{"compound": "Ca4CuAg3Te4F4", "space_group": "I-42m", "method": "PBEsol", "E_form [eV atom⁻¹]": -1.88}
{"compound": "Hf2Zr2SnS10", "space_group": "C2/m", "method": "r2SCAN", "remark": "doubtful: it includes the strain energy of another functional's geometry", "E_form [eV atom⁻¹]": -1.54}
{"compound": "Pb2Sn8SeSTe8", "space_group": "Cmmm", "method": "PBEsol", "remark": "doubtful", "E_form [eV atom⁻¹]": -0.35}
{"compound": "Nb6Cr2Sn", "space_group": "Imm2", "method": "PBEsol", "E_form [eV atom⁻¹]": 0.03}
{"compound": "InAl4AsSb4", "space_group": "R3m", "method": "r2SCAN", "E_form [eV atom⁻¹]": -0.29}
{"compound": "Y2TeS", "space_group": "P63/mmc", "method": "r2SCAN+SOC", "remark": "doubtful: it includes the strain energy of another functional's geometry", "E_form [eV atom⁻¹]": -1.97}
{"compound": "Ge2ZrF8", "space_group": "C2/m", "method": "LDA", "remark": "doubtful: it includes the strain energy of another functional's geometry", "E_form [eV atom⁻¹]": -3.00}
{"compound": "Ga6Te2Se3S", "space_group": "Cm", "method": "PET-OMAD-S+D3(BJ) (machine-learned potential)", "E_form [eV atom⁻¹]": -0.45}
{"compound": "FeCo3Ga4", "space_group": "P4/mmm", "method": "AM05", "E_form [eV atom⁻¹]": -0.33}
{"compound": "Ba2Ag2Cu2Se3S", "space_group": "Cm", "method": "BEEF-vdW", "E_form [eV atom⁻¹]": -0.91}
{"compound": "Y3Sc3In2N8", "space_group": "P2/m", "method": "optB88-vdW", "remark": "doubtful: it includes the strain energy of another functional's geometry", "E_form [eV atom⁻¹]": -1.67}
{"compound": "Ba2Ag2Cu2SeS3", "space_group": "Cm", "method": "LDA", "E_form [eV atom⁻¹]": -1.00}
{"compound": "SnTaVS6", "space_group": "Cm", "system": "2D slab, 1L nanosheet", "method": "MS-B86bl", "remark": "doubtful: it includes the strain energy of another functional's geometry", "E_form [eV atom⁻¹]": -0.70}
{"compound": "AlGaTe2", "space_group": "Cm", "method": "rVV10", "remark": "doubtful: it relaxed to a cell whose proportions differ from the given one's by over 8%", "E_form [eV atom⁻¹]": -0.37}
{"compound": "Ta3Nb8", "space_group": "C2/m", "method": "HSE06", "remark": "doubtful: it includes the strain energy of another functional's geometry", "E_form [eV atom⁻¹]": 0.00}
{"compound": "Sc3As2", "space_group": "Pnma", "method": "r2SCAN", "E_form [eV atom⁻¹]": -1.35}
{"compound": "ordered Hf0.25Zr0.75Se3", "space_group": "Cm", "method": "MS1", "remark": "doubtful: it includes the strain energy of another functional's geometry", "E_form [eV atom⁻¹]": -1.10}
{"compound": "PdAuBi4", "space_group": "P2_1/c", "method": "HSE06", "remark": "doubtful: it includes the strain energy of another functional's geometry", "E_form [eV atom⁻¹]": -0.15}
{"compound": "Rb2KTa3O9", "space_group": "P3m1", "method": "HSE06", "E_form [eV atom⁻¹]": -2.67}
{"compound": "LiMgRh2Zn2", "space_group": "P1", "method": "r2SCAN+SOC", "remark": "doubtful: it includes the strain energy of another functional's geometry", "E_form [eV atom⁻¹]": -0.36}
{"compound": "Ti2MoCoIr2Si3", "space_group": "Amm2", "method": "PET-OMat-S (machine-learned potential)", "E_form [eV atom⁻¹]": -0.77}
{"compound": "Ba3SnN", "space_group": "P6_3/mmc", "method": "vdW-DF3-opt2", "remark": "doubtful: it includes the strain energy of another functional's geometry", "E_form [eV atom⁻¹]": -0.73}
{"compound": "ordered Ba0.5Sr0.5Te", "space_group": "R-3m", "method": "r2SCAN+D3(BJ)", "E_form [eV atom⁻¹]": -2.09}
{"compound": "NaHgPbSb", "space_group": "F-43m", "method": "r2SCAN+rVV10", "E_form [eV atom⁻¹]": -0.21}